Computed values

crystal; space group; system; method; remark; magnetic moment per atom [μB/atom]
NbVO₄(001) surface; No. 88; 12.6 Å slab; DFT (r2SCAN); -; 0.33
melilite-type CuBa₂Ge₂O₇(100) surface; -; 12.7 Å slab; hybrid DFT (HSE06); doubtful: two programs disagree under PBEsol; 0.08
Hf2VS2Se4; Cm; sheet, 2 layers; rev-vdW-DF2; -; 0.13
SnFe₅(100) surface; No. 12; 14.3 Å slab; DFT-PBEsol; -; 1.96
Cr₂O₃(010) surface; No. 71; 7.7 Å slab; SOGGA; not the ground state; 1.20
NiCoCaGe₂(100) surface; No. 119; 4.0 Å slab; r2SCAN+rVV10; -; 0.38
Sn₄Mn₄Y₃; No. 71; -; hybrid DFT (HSE06); -; 1.49
Rh2CoSb; I4/mmm; (100) surface, 3.9 Å film; hybrid DFT (HSE06); -; 0.96
RhSr₂BaO₅(100) surface; No. 71; 5.7 Å slab; hybrid DFT (HSE06); -; 0.19
Al₃CoRh₂(110) surface; No. 123; 8.3 Å slab; HISS; -; 0.18
OsHBrCl5; Cm; -; rev-vdW-DF2; -; 0.37
GdCuO2; R-3m; (11-20) surface, 3.6 Å film; DFT (r2SCAN); -; 1.75
Ba3HfTiMnO9; P3m1; -; AM05; -; 0.20
PtCoFe; No. 107; -; HSE12s; -; 1.94
CoCaF₄(001) surface; No. 88; 10.9 Å slab; HISS; -; 0.50
Ni₄Co₄Fe; No. 139; -; PBEsol+SOC; -; 1.29
CrTi₂CN₂; No. 71; -; HISS; -; 0.42
Cr2Rh3Zn; P4/mmm; -; v2-sregTM; -; 0.90
IrRuMoO₆(112̄0) surface; No. 156; 6.9 Å slab; hybrid DFT (HSE06); doubtful; 0.11
L12 NiFe₃; No. 221; -; DFT-PBEsol; -; 1.55
HfCo6Ga5; Cmmm; (010) surface, 18.3 Å film; DFT (r2SCAN); -; 0.35
NaTmS2; R-3m; -; PBEsol+SOC; -; 0.44
VPtSSe3; Cm; sheet, 1 layer; rVV10; -; 0.16
Ni₅PtCo; No. 160; -; DFT (LDA); -; 0.71
FeCo6Ni2; Immm; (110) surface, 9.3 Å film; DFT-PBEsol; -; 1.58
Mn₂TaGe(110) surface; No. 225; 10.4 Å slab; DFT (r2SCAN); -; 1.38
Pt₄VTa₃; No. 42; -; hybrid DFT (HSE06); -; 0.11
MnTiTe₈; No. 89; -; hybrid DFT (HSE06); doubtful: it relaxed to a cell whose proportions differ from the given one's by over 8%; 0.41
TiScLa₂O₆(010) surface; No. 14; 8.5 Å slab; DFT (r2SCAN); -; 0.10
TiZrCoSi2; F222; -; DFT-PBEsol; doubtful: it relaxed to a cell whose proportions differ from the given one's by over 8%; 0.18
Cu₂Co₅; No. 166; -; DFT (LDA); -; 1.10
IrCs₂OCl₅(001) surface; No. 63; 4.3 Å slab; DFT (LDA); -; 0.22